Calculated properties

Q: What does MACE-MPA-0 (machine-learned potential) give for AuAlO2 (P3m1, #156)?
A: The lowest optical-branch frequency at the BZ center (negative for an imaginary mode) is -34.53 cm-1.

Q: What does DFT (PBEsol) give for RuCuAl2 (Cmme) (-2.4% uniaxial strain along [100])?
A: The computed E_g is 0.00 eV.

Task: estimate the rSCAN result for Pb2TiSnO6 (I4mm, #107).
Answer: computed minimum direct band gap 3.062 eV

Q: What does PET-OMat-S (machine-learned potential) give for fcc copper?
A: The bulk modulus is 145 GPa.
Measurements on it find a bulk modulus of 131 GPa (approximate).